| Crystal | Symmetry | Method | Remark | Magnetization M [Bohr magnetons per atom] |
|---|---|---|---|---|
| AgIr3Ni2 | P3m1, No. 156 | DFT (PBEsol) | - | 0.25 |
| B1 CrN | - | r2SCAN meta-GGA | not the ground state | 1.47 |